r²SCAN gives La2MgIr2 [Immm] a closest Mg–Ir contact distance of 2.71 Å and a closest La–Ir contact distance of 3.08 Å. r²SCAN predicts that AlZn6Ag2 [C2/c, No. 15] has a PDOS(EF) of silver 4d orbitals per eV per atom of Ag of 0.031, a PDOS(EF) of zinc 3d orbitals per eV per atom of Zn of 0.005 and a PDOS(EF) of aluminum 3p orbitals per eV per atom of Al of 0.18. r²SCAN predicts that W3Mg2Cs2O12 [P213, No. 198] has a bulk modulus B0 of 44 GPa. r²SCAN+rVV10 gives PaIn3Br7 [Cm, No. 8] a number of 5s electrons per indium atom in filled states of 1.9, an indium 5s band centre (filled states only, valence band top at zero) of -3.28 eV, a number of 5p electrons per indium atom in filled states of 0.9, a number of 6d electrons per protactinium atom in filled states of 2.2, a number of 5f electrons per protactinium atom in filled states of 1.8 and a protactinium 5f band centre (filled states only, valence band top at zero) of -1.18 eV. r²SCAN+rVV10 shifted to the HSE06 gap gives C16H23NO8 [P1, No. 1] a refractive index at 589 nm in a direction 56° from the b axis of 1.56, a refractive index at 589 nm in a direction 34° from the b axis of 1.63 and a refractive index at 589 nm in a direction 47° from the a axis of 1.73. r²SCAN predicts that Al5Zn2Sr [Immm, No. 71] has a wavelength at the reflectance minimum of 700 nm and a dip reflectance of 61 %. r²SCAN shifted to the HSE06 gap gives TaIr3Ba4O12 [R-3m, No. 166] a n⊥c (λ = 589 nm) of 2.29 and a n (E ∥ c, λ = 589 nm) of 4.55. r²SCAN predicts that AuAgPd4 [Cmmm, No. 65] has a CIELAB lightness of 83, a CIELAB a* of 0.00, a b* of 6 and a CIELAB chroma C* of 6. r²SCAN predicts that Zn9Cu2Sr3 [Immm, No. 71] has a formation energy from the elements of -0.19 eV/atom. r²SCAN gives germanium disulfide [I-42d, No. 122] a shear modulus G of 16.1 GPa, a Young's modulus E of 39.4 GPa, a lateral contraction ratio ν of 0.23, a density ρ of 3.12 g/cm³, a bulk modulus of elasticity of 22.2 GPa and a universal anisotropy factor AU of 2.9. In the lab, GeS2 (amorphous) shows a shear modulus of 6.06 GPa (glass, listed for glass transition range), a Young's modulus of 20 GPa and a bulk modulus of 13.5 GPa. In the lab, GeS2 (orthorhombic, Fdd2) shows a density of 2.94 g/cm³ (287 K). r²SCAN gives Nb6SnS8 [P-3, No. 147] a density of electronic states at εF of 0.14 per eV per atom. r²SCAN gives Co4Zr3Sc [Pmmm, No. 47] a C44 of 76.6 GPa, a C55 of 67.8 GPa and a C66 of 67.5 GPa.